{"compound": "orthorhombic HfZrZn₂Al", "space_group": "No. 38", "method": "r2SCAN meta-GGA", "worst-axis ρ0λ [×10⁻¹⁶ Ω m²]": 29.3}
{"compound": "hexagonal Hf₄AuZnN₂", "space_group": "No. 187", "method": "r2SCAN meta-GGA", "worst-axis ρ0λ [×10⁻¹⁶ Ω m²]": 67.5}
{"compound": "rhombohedral Ag₈ZnGa₆", "space_group": "No. 148", "method": "r2SCAN meta-GGA", "worst-axis ρ0λ [×10⁻¹⁶ Ω m²]": 21.2}
{"compound": "hexagonal YCu₂Ga₃", "space_group": "No. 191", "method": "r2SCAN meta-GGA", "worst-axis ρ0λ [×10⁻¹⁶ Ω m²]": 17.2}
{"compound": "orthorhombic Y₂RhCuGa₄", "space_group": "No. 38", "method": "r2SCAN meta-GGA", "worst-axis ρ0λ [×10⁻¹⁶ Ω m²]": 27.8}
{"compound": "monoclinic Ba₂Rh₂Ge", "space_group": "No. 15", "method": "r2SCAN meta-GGA", "worst-axis ρ0λ [×10⁻¹⁶ Ω m²]": 41.5}
{"compound": "monoclinic Ag₃Bi₈S₁₃", "space_group": "No. 12", "method": "r²SCAN+rVV10", "worst-axis ρ0λ [×10⁻¹⁶ Ω m²]": 861}
{"compound": "tetragonal ZrAuGe₂", "space_group": "No. 129", "method": "r2SCAN meta-GGA", "worst-axis ρ0λ [×10⁻¹⁶ Ω m²]": 18.4}
{"compound": "rhombohedral Ba₆PdAu", "space_group": "No. 148", "method": "r2SCAN meta-GGA", "worst-axis ρ0λ [×10⁻¹⁶ Ω m²]": 62.0, "spin polarization of the current [%]": 14}
{"compound": "AcRhSnO6", "space_group": "P-31c", "method": "r2SCAN meta-GGA", "worst-axis ρ0λ [×10⁻¹⁶ Ω m²]": 329, "spin polarization of the current [%]": -100}
{"compound": "CeW2Si2C", "space_group": "P4/mmm", "method": "r2SCAN meta-GGA", "worst-axis ρ0λ [×10⁻¹⁶ Ω m²]": 27.2}
{"compound": "hexagonal LuAgPb", "space_group": "No. 189", "method": "r2SCAN meta-GGA", "worst-axis ρ0λ [×10⁻¹⁶ Ω m²]": 119}